DFT results

DFT (PBEsol) gives Fe<sub>6</sub>GaGe (P4/mmm, no. 123) a density of states within about 0.4 eV of the Fermi energy of 0.940 states/eV per atom, a near-E<sub>F</sub> spin polarization of -15.07 %, a maximum spin magnetic moment on a single atom of 2.465 μ_B, a magneto-crystalline anisotropy energy per atom (positive values indicate an easy axis) of -0.002 meV per atom, a uniaxial magnetocrystalline anisotropy constant K<sub>u</sub> (positive for easy axis) of -0.026 MJ/m³ and a local orbital moment on the most magnetic species of 0.043 μ_B.
PET-OMat-S (machine-learned potential) gives PdSnSe2 (R-3m) an elastic stiffness c44 of 40.58 GPa, a Poisson's ratio (Voigt–Reuss–Hill average) of 0.330, a polycrystalline P-wave velocity of 3.700 km s⁻¹, a v<sub>t</sub> (polycrystal) of 1.863 km s⁻¹ and a Debye temperature derived from elastic moduli of 221.8 K.
r2SCAN meta-GGA gives V<sub>Si</sub><sup>×</sup> in CaGa<sub>2</sub>SiN<sub>4</sub> (I-42m, no. 121) (32-atom cell) a total magnetic moment per cell of 4 μ_B and a maximum spin magnetic moment on a single atom of 0.711 μ_B.
DFT (PBEsol) gives Br<sub>i</sub><sup>×</sup> in Rb<sub>4</sub>AuBr<sub>3</sub> (Cmmm, no. 65) (32-atom cell) a total magnetic moment per cell of 1 μ_B and a maximum spin magnetic moment on a single atom of 0.169 μ_B.
GFN1-xTB (tight binding) gives Ag<sub>Ti</sub> (3-fold site) in epsilon-titanium monoxide (1 in 18) a density of states within about 0.4 eV of the Fermi energy of 1.410 states/eV per atom.
DFT (PBEsol) gives Cu<sub>Hg</sub> (next to 1 Cl and 1 P) in Hg<sub>2</sub>PCl<sub>2</sub> (C2/m, no. 12) (1 in 12) a substitution energy E<sub>sub</sub> of 0.85 eV.
HSE06 hybrid DFT predicts that the Pd<sub>4</sub>Sn (100) surface (Fdd2, no. 43) (4.8 Å film) has a calculated bandgap energy of 0.00 eV.
HSE06 hybrid DFT gives Se<sub>S</sub> (site 2 of 3) in a sheet of ordered WS<sub>1.5</sub>Te<sub>0.5</sub> (4.17% Se) (remark: doubtful) an electron affinity (EA) of 4.13 eV.